Computed values

bcc chromium (under biaxial strain of +1% in the (001) plane) was studied in DFT-LDA, where its density of states within about 0.2 eV of the Fermi level equals 0.690 states/eV per atom, its mean Fermi velocity equals 5.426 10⁵ m/s, its energy relative to the unstrained cell equals 4.152 meV/atom and its mean in-plane stress, positive in tension equals 6.018 GPa.